DFT results

Mn on Si's site in 4H-SiC [P63mc] (4H polytype, charge +1, spin 1, on the hexagonal site of Si, about C3v symmetry, nucleus: C with 4 Si at 1.88 to 1.89 Å, 3.62 Å from the atom with the most spin, mean of 3 alike) was studied in HSE06 hybrid DFT (remark: may be spin-contaminated), where its principal ¹³C hyperfine value (smallest in size) equals 0.08 MHz, its principal ¹³C hyperfine value (middle in size) equals -0.26 MHz, its principal ¹³C hyperfine value (largest in size) equals 1.71 MHz and its core-polarization part of the isotropic ¹³C hyperfine coupling equals 0.09 MHz.